Computed values

Within DFT-PBEsol, C_i at the asymmetric 70° GB (10 -6 -4 1)/(8 -6 -2 -9), hcp Ru (site ranked 69 of 94 from the most stable by a learned potential, 0.99 solute atoms per nm²) (remark: not checked against measurements) is found to have a segregation energy vs. lowest-energy bulk site in Ru (E_seg < 0: bound) of -0.01 eV.